Calculated properties

According to r2SCAN, Hf2ZrNi4Bi2Sb2 (I-42m) has a computed bandgap of 0.6 eV.
According to r2SCAN, Al3Sc4 (P6/mmm) has a computed bandgap of 0.0 eV.
At the r2SCAN level, CuPtLaGe2 (I-4m2) shows a computed bandgap of 0.0 eV.
At the HSE06 level, SrB2O(OH)6·2H2O (P-1) shows a computed bandgap of 7.1 eV.
According to HSE06, C17H14N2O3 (P-1) has a computed bandgap of 2.9 eV.
At the HSE06 level, Cu2NiF8 (P21/c) shows a computed bandgap of 2.2 eV.
According to HSE06, CoMgNaH6 (F-43m) has a computed bandgap of 4.5 eV.
According to HSE06, Sn4Se3S2 (C2/m) has a computed bandgap of 0.0 eV.
At the HSE06 level, AlMnCr (P3m1) shows a computed bandgap of 0.0 eV.
According to HSE06, C11H12N4O (P-1) has a computed bandgap of 4.1 eV.
According to r²SCAN+rVV10, C4N5S3Cl3 (P21/m) has a computed bandgap of 1.6 eV.
According to HSE06, C7H8ClNO (P21/c) has a computed bandgap of 3.5 eV.